Calculated properties

1. Ta22TlGa5SnC16 (R3m): r²SCAN Wulff shape elongation 1, degree of flatness of the equilibrium particle shape 15.93, surface area fraction of the dominant form on the equilibrium crystal shape 90 %, average surface energy of the equilibrium crystal shape 0.41 J/m2, sphericity of the Wulff shape 0.34